First-principles data

Within SCAN, Mg_Si[0] (site 2 of 2) in ordered MgSn0.25Si0.75N2 (C2) (supercell size: 32 atoms) is found to have a calculated largest Eg near the Fermi energy of 2.713 eV and a calculated HOMO-LUMO energy gap ΔEHL of 0.000 eV.

Within HSEsol, ordered MoS0.75Se1.25 (P3m1) is found to have a calculated largest Eg near the Fermi energy of 0.644 eV and a calculated HOMO-LUMO energy gap ΔEHL of 0.644 eV.

ordered InSe0.5S0.5 (P-3m1) was studied in revPBE+D3(BJ), where its calculated largest Eg near the Fermi energy equals 0.606 eV and its calculated HOMO-LUMO energy gap ΔEHL equals 0.606 eV.

Within HSE06@PBE, N_O (3-fold site) in ZrO2 (zirconia) (Pnma) (6.25% N doping) is found to have a calculated largest Eg near the Fermi energy of 2.910 eV, a calculated HOMO-LUMO energy gap ΔEHL of 2.378 eV, a total spin moment ms of the cell of 1 Bohr magnetons and a largest atomic spin magnetic moment of 0.261 Bohr magnetons. Measurements on ZrO2 (phase not stated) find a band gap of 5.8 eV (gate oxide).